Calculated properties

With r2SCAN+rVV10, we obtain for the reaction [CH3S]* + MoCl5 → Cl* + [CH3S]MoCl4 at a full inhibitor layer of methanethiol (bound by MeSH → CH3S* + ½ H2; 7.8 per nm²) on bare Mo(110) (1.54 nm² cell) (remark: not checked against measurements; the separated products may be too high) a reaction energy to the fully separated products, referenced to the separated reactants of -0.41 eV.